transition-state theory on rev-vdW-DF2//r2SCAN+rVV10 predicts that H2 adsorbed on a full inhibitor layer of trimethoxy(phenyl)silane (bound by SiPh(OMe)3 → SiC9H13O3* + ½ H2; 1.3 per nm²) on bare tungsten(110) (supercell area of 1.48 nm²) (remark: r2SCAN+rVV10 missed its lab check on layers' densities and losses; some of the layer's molecules broke further as it was packed) has an Arrhenius parameter E_a of molecular desorption at 250 °C of 0.01 eV, a lg(k_des/s⁻¹), molecular desorption, T = 150 °C of 12.9, a lg(k_des/s⁻¹), molecular desorption, T = 250 °C of 12.9, a lg(k_des/s⁻¹), molecular desorption, T = 350 °C of 12.9 and a lg(k_des/s⁻¹), molecular desorption, T = 450 °C of 12.9.

rev-vdW-DF2//r2SCAN+rVV10 gives the reaction MoO2Cl2 → MoO2Cl* + Cl* at a full inhibitor layer of tris(dimethylamino)(methyl)silane (bound by SiMe(NMe2)3 → SiC5H15N2* + C2H6N*; 1.3 per nm²), less one molecule per cell, on bare molybdenum(110) (supercell area of 1.54 nm²) (remark: not checked against measurements) an energy of the adsorbed products relative to the separated reactants of -4.90 eV.

optB88-vdW//r2SCAN+rVV10 gives the reaction Ru(tmm)(CO)3 → Ru(tmm)(CO)2* + CO (Ru(tmm)(CO)3 = tricarbonyl(trimethylenemethane)ruthenium) at a full inhibitor layer of (dimethylamino)trimethylsilane (bound by SiMe3(NMe2) + H* → SiC3H9* + C2H7N; 2.3 per nm²), less one molecule per cell, on hydroxylated rutile SnO₂(110), with 4.7 terminal OH and 4.7 bridging OH per nm² (supercell area of 1.29 nm²) (remark: not checked against measurements; an unconfirmed saddle; sensitive to the slab's thickness) a saddle-point energy relative to the isolated reactants of 0.76 eV, an activation energy from the adsorbed state of 1.64 eV and an inhibitor-induced shift in transition-state energy (inhibited minus uninhibited surface, each at its best site) of -0.12 eV.

transition-state theory on optB88-vdW//r2SCAN+rVV10 predicts that tricarbonyl(trimethylenemethane)ruthenium adsorbed on a full inhibitor layer of aniline (bound by aniline → C6H6N* + ½ H2; 3.9 per nm²) on bare copper(100) (1.01 nm² supercell, gas pressure 10 Pa) (remark: not checked against measurements; with estimated vibrations) has a log10 of the equilibrium fractional coverage of the molecular (non-dissociated) precursor state at 250 °C, ignoring its reactions of -7.0.

transition-state theory on optB88-vdW//r2SCAN+rVV10 gives the reaction RuO4 → RuO3* + O* at a full inhibitor layer of (dimethylamino)dimethyl(octyl)silane (bound by SiMe2(nOct)(NMe2) → SiC12H28N* + ½ H2; 1.1 per nm²), less one molecule per cell, on clean (100) surface of TiN (1.78 nm² supercell, gas pressure 10 Pa) (remark: not checked against measurements; from a constrained structure, not a true saddle; its electronic state is in doubt; no saddle was found; other bonds change too; with estimated vibrations) a log10 of the site-normalized net reaction rate in s⁻¹ at 150 °C, with competing channels neglected of 4.3, a log10 of the site-normalized net reaction rate in s⁻¹ at 250 °C, with competing channels neglected of 4.3 and a log10 of the site-normalized net reaction rate in s⁻¹ at 350 °C, with competing channels neglected of 4.2.

HSE06-D3(BJ)//r2SCAN+rVV10 predicts that the reaction N-H* + Hf(OtBu)4 → N-Hf(OtBu)3* + tBuOH (Hf(OtBu)4 = tetrakis(tert-butoxo)hafnium) on amorphous Si₂N₂O (1.7 NH₂/nm², 3.4 OH/nm², 3.4 NH/nm²) (supercell area of 1.18 nm²) (remark: r2SCAN+rVV10 missed its lab check on barriers; crowded by its periodic images; its edge-sharing tetrahedra may be unusually reactive; one patch of a glass that a learned potential made; the slab has a lower form) has a saddle-point energy relative to the isolated reactants of -0.66 eV.

transition-state theory on optB88-vdW//r2SCAN+rVV10 gives GaCl3 adsorbed on OH-terminated amorphous HfO₂ (6.7 OH nm⁻²) (1.19 nm² supercell, gas pressure 10 Pa) (remark: not checked against measurements; includes a surface proton's move; one patch of a glass that a learned potential made) a log10 of the equilibrium fractional coverage of the molecular (non-dissociated) precursor state at 250 °C, ignoring its reactions of 0.0.

transition-state theory on r2SCAN+rVV10 gives H2 adsorbed on methylated amorphous SiO2 (a model of SiOCH), with 2.8 Si-CH3 and 1.4 OH per nm², carrying the product of O-H* + Mo(PhEt)2 → O-Mo(PhEt)(PhEt·H)* (1.45 nm² cell, gas at 10 Pa) (remark: not checked against measurements; one patch of a glass that a learned potential made; the precursor's own reaction is doubtful; the slab may have a lower form) a log10 of the equilibrium fractional coverage of the molecular (non-dissociated) precursor state at 250 °C, ignoring its reactions of -7.8.

rev-vdW-DF2//r2SCAN+rVV10 predicts that the reaction Ru(EtCp)2 → C14H17Ru* + H* (by C-H scission, with the H going to the surface's O; Ru(EtCp)2 = bis(ethylcyclopentadienyl)ruthenium) at a full inhibitor layer of butanethiol (bound by BuSH → C4H9S* + ½ H2; 5.7 per nm²) on (0001)-oriented Ru with a (2×2) superstructure of hcp-bound O (one O per four surface Ru atoms) (supercell area of 1.76 nm²) (remark: not checked against measurements; from a constrained structure, not a true saddle; the inhibitors move aside, over an unknown barrier) has a saddle-point energy relative to the isolated reactants of 4.71 eV, an activation energy from the adsorbed state of 5.16 eV and an inhibitor-induced shift in transition-state energy (inhibited minus uninhibited surface, each at its best site) of 5.28 eV.

transition-state theory on rev-vdW-DF2//r2SCAN+rVV10 predicts that the reaction HfCp(OMe)3 → C8H13HfO3* + H* (by C-H scission, with the H going to the surface's N; HfCp(OMe)3 = (cyclopentadienyl)trimethoxohafnium) on bare cubic-phase TaN(100) with a distortion (1.54 nm² supercell, gas pressure 10 Pa) (remark: this method missed its lab check on sticking probabilities; a structure isn't fully relaxed; its electronic state is in doubt; the ideal slab's distortion is peculiar to this cell; the product can fall back, so it assumes a further step that takes 1 s) has a log10 of the site-normalized net reaction rate in s⁻¹ at 150 °C, with competing channels neglected of -8.3, a log10 of the site-normalized net reaction rate in s⁻¹ at 250 °C, with competing channels neglected of -6.9, a log10 of the site-normalized net reaction rate in s⁻¹ at 350 °C, with competing channels neglected of -5.9 and a log10 of the site-normalized net reaction rate in s⁻¹ at 450 °C, with competing channels neglected of -5.1.

rev-vdW-DF2//r2SCAN+rVV10 predicts that the reaction Ru(acac)2(CO)2 → Ru(acac)(CO)2* + acac* (Ru(acac)2(CO)2 = bis(acetylacetonato)dicarbonylruthenium) on amorphous TiO2 with 4.1 OH per nm² (1.46 nm² cell) (remark: r2SCAN+rVV10 missed its lab check on barriers; one patch of a glass that a learned potential made; the saddle may be that of another motion) has a saddle-point energy relative to the isolated reactants of -0.30 eV and a maximum barrier from a local minimum on the reaction path of 0.87 eV.

optB88-vdW//r2SCAN+rVV10 gives the reaction MoO2Cl2 → MoO2Cl* + Cl* at a full inhibitor layer of aniline (bound by aniline + OH* → C6H6N* + H2O; 3.6 per nm²) on wurtzite-type CoO(0001) surface with a bridging OH coverage of 5.7 nm⁻² (model of the native oxide of Co) (supercell area of 1.40 nm²) (remark: not checked against measurements; a higher saddle may lie on the way; from a constrained structure, not a true saddle; this method nearly closes the oxide's gap) a saddle-point energy relative to the isolated reactants of -1.88 eV, an activation energy from the adsorbed state of 0.21 eV and an inhibitor-induced shift in transition-state energy (inhibited minus uninhibited surface, each at its best site) of 0.39 eV.

transition-state theory on rev-vdW-DF2//r2SCAN+rVV10 gives the reaction Si-H* + Hf(OiPr)4 → Si-Hf(OiPr)3* + iPrOH (Hf(OiPr)4 = tetraisopropoxohafnium) on H-terminated Si(100)-(2×1), one H per surface dimer atom (2.36 nm² supercell, gas pressure 10 Pa) (remark: this method missed its lab check on sticking probabilities; with estimated vibrations) a log10 of the site-normalized net reaction rate in s⁻¹ at 150 °C, with competing channels neglected of -7.9, a log10 of the site-normalized net reaction rate in s⁻¹ at 250 °C, with competing channels neglected of -6.9, a log10 of the site-normalized net reaction rate in s⁻¹ at 350 °C, with competing channels neglected of -6.2 and a log10 of the site-normalized net reaction rate in s⁻¹ at 450 °C, with competing channels neglected of -5.7.

rev-vdW-DF2//r2SCAN+rVV10 gives the reaction O-H* + HfCl4 → O-HfCl3* + HCl on Si0.5Ge0.5(100), with OH on each dimer's Si and H on its Ge, on alternate sides of the row (1.22 nm² cell) (remark: r2SCAN+rVV10 missed its lab check on barriers; one random arrangement of the alloy) an activation energy from the adsorbed state of 0.66 eV and a saddle-point energy relative to the isolated reactants of -0.39 eV.

optB88-vdW//r2SCAN+rVV10 predicts that the reaction Ru(acac)2(CO)2 → C12H13O6Ru* + H* (by C-H scission; Ru(acac)2(CO)2 = bis(acetylacetonato)dicarbonylruthenium) on bare platinum(111) (supercell area of 1.67 nm²) (remark: r2SCAN+rVV10 missed its lab check on barriers; the adsorbed molecule has a nearly broken bond) has an activation energy from the adsorbed state of 0.98 eV.

transition-state theory on r2SCAN+rVV10 gives the reaction [C6H5N]H* + Ru(EtCp)2 → [C6H5N]Ru(EtCp)* + EtCpH (Ru(EtCp)2 = bis(ethylcyclopentadienyl)ruthenium) at a full inhibitor layer of aniline (bound by aniline + OH* → C6H6N* + H2O; 4.3 per nm²), less one molecule per cell, on OH-terminated amorphous InGaZnO₄ (6.9 OH nm⁻²) (1.16 nm² supercell, gas pressure 10 Pa) (remark: not checked against measurements; a higher saddle may lie on the way; crowded by its periodic images; one patch of a glass that a learned potential made; the slab has a lower form; with estimated vibrations) a log10 of the site-normalized net reaction rate in s⁻¹ at 150 °C, with competing channels neglected of -41.9, a log10 of the site-normalized net reaction rate in s⁻¹ at 250 °C, with competing channels neglected of -34.2 and a log10 of the site-normalized net reaction rate in s⁻¹ at 350 °C, with competing channels neglected of -29.0.

r2SCAN+rVV10 gives the reaction MoO2Cl2 → MoO2Cl* + Cl* at a full inhibitor layer of aniline (bound by aniline → aniline*; 1.3 per nm²), less one molecule per cell, on bare iridium(111) (supercell area of 1.59 nm²) (remark: an unconfirmed saddle) a QTAIM charge of the reacting Mo atom at the transition state of 2.09 e and a QTAIM charge of the reacting Cl atom at the transition state of -0.51 e.

r2SCAN+rVV10 gives the reaction N-H* + HfCp(NMe2)3 → N-Hf(C5H5)(NMe2)2* + HNMe2 (HfCp(NMe2)3 = (cyclopentadienyl)tris(dimethylamido)hafnium) on β-Si₃N₄(0001) surface with 6.0 Cl atoms and 6.0 NH groups per nm² (supercell area of 1.50 nm²) (remark: an unconfirmed saddle) a lower bound on the imaginary frequency of the transition state of 1538 cm-1.

transition-state theory on optB88-vdW//r2SCAN+rVV10 gives the reaction RuCpEt(CO)2 → C9H9O2Ru* + H* (by C-H scission; RuCpEt(CO)2 = dicarbonyl(cyclopentadienyl)(ethyl)ruthenium) on bare cobalt(0001) (0.84 nm² supercell, gas pressure 10 Pa) (remark: r2SCAN+rVV10 missed its lab check on sticking probabilities; assumes that the H is carried off; with estimated vibrations) a log10 of the site-normalized net reaction rate in s⁻¹ at 150 °C, with competing channels neglected of 4.2, a log10 of the site-normalized net reaction rate in s⁻¹ at 250 °C, with competing channels neglected of 4.2, a log10 of the site-normalized net reaction rate in s⁻¹ at 350 °C, with competing channels neglected of 4.1 and a log10 of the site-normalized net reaction rate in s⁻¹ at 450 °C, with competing channels neglected of 4.1.

transition-state theory on optB88-vdW//r2SCAN+rVV10 gives the reaction C2H5O* + H2O → EtOH + OH* at a full inhibitor layer of ethanol (bound by EtOH → C2H5O* + H*; 5.1 per nm²) on clean TiSi₂(001) with the C54 structure (1.57 nm² supercell, gas pressure 10 Pa) (remark: r2SCAN+rVV10 missed its lab check on layers' densities and losses; other bonds change too; the reference surface relaxed to a lower form; the slab has a lower form; the surface rearranged as it relaxed) an Arrhenius activation energy for desorption of the gaseous product at 250 °C of 0.96 eV and a log10 of the desorption rate constant of the gaseous product in s⁻¹ at 250 °C of 8.1.

transition-state theory on optB88-vdW//r2SCAN+rVV10 predicts that H2 adsorbed on amorphous WO3 with 4.1 OH per nm² (a model of tungsten's native oxide), carrying the product of MoF6 → MoF5* + F* (1.46 nm² cell, gas at 10 Pa) (remark: not checked against measurements; one patch of a glass that a learned potential made; the precursor's own reaction is doubtful) has a log10 of the equilibrium fractional coverage of the molecular (non-dissociated) precursor state at 250 °C, ignoring its reactions of -7.7.

transition-state theory on optB88-vdW//r2SCAN+rVV10 gives WOCl4 adsorbed on a full inhibitor layer of aniline (bound by aniline + OH* → C6H6N* + H2O; 4.5 per nm²), less one molecule per cell, on OH-terminated amorphous Al₂O₃ (7.2 OH nm⁻²) (supercell area of 1.11 nm²) (remark: not checked against measurements; one patch of a glass that a learned potential made; the slab has a lower form; with estimated vibrations) an Arrhenius parameter E_a of molecular desorption at 400 °C of 0.86 eV, a lg(k_des/s⁻¹), molecular desorption, T = 250 °C of 9.4, a lg(k_des/s⁻¹), molecular desorption, T = 400 °C of 11.2 and a lg(k_des/s⁻¹), molecular desorption, T = 550 °C of 12.4.

rev-vdW-DF2//r2SCAN+rVV10 predicts that tetrakis(dimethylamido)hafnium adsorbed on a full inhibitor layer of (dimethylamino)trimethylsilane (bound by SiMe3(NMe2) + H* → SiC3H9* + C2H7N; 2.8 per nm²) on ZnO(0001) (wurtzite, hydroxylated, bridging OH 5.6/nm²) (supercell area of 1.44 nm²) (remark: not checked against measurements; the polar slab has an unscreened field) has an adsorption energy of the intact molecule, negative when bound of -0.50 eV.

transition-state theory on optB88-vdW//r2SCAN+rVV10 predicts that the reaction Ru(tmm)(CO)3 → C7H5O3Ru* + H* (by C-H scission; Ru(tmm)(CO)3 = tricarbonyl(trimethylenemethane)ruthenium) at a full inhibitor layer of (dimethylamino)trimethylsilane (bound by SiMe3(NMe2) → SiC5H14N* + ½ H2; 2.0 per nm²), less one molecule per cell, on bare rhodium(111) (0.99 nm² supercell, gas pressure 10 Pa) (remark: not checked against measurements; its electronic state is in doubt; r2SCAN+rVV10's magnetism here may be an artefact; with estimated vibrations) has a log10 of the reverse rate constant in s⁻¹ at 250 °C of 7.1 and a log10 of the reactive sticking coefficient at 250 °C of 0.0.